Cd2SnMgO4 (Pmm2) by MACE-MPA-0+D3(BJ) (machine-learned potential) → average volume per atom 16 Å3/atom